Within PET-OMat-S (machine-learned potential), Al2FeSi (space group P6_3/mmc) is found to have a formation energy of -0.37 eV per atom.